Simulation summary

Task: estimate the r2SCAN+D3(BJ) result for a Sb-on-S substitution (Sb_S) (site 2 of 4) in GaIn7S4Se4 (space group P3m1, trigonal) (1/12 substitution).
Answer: substitution energy 2.5 eV

Task: estimate the HSE result for a Nb-on-Mo substitution (Nb_Mo) (site 3 of 5) in Mo5W3 (space group Pmm2, orthorhombic) (1/20 substitution).
Answer: substitution energy -0.4 eV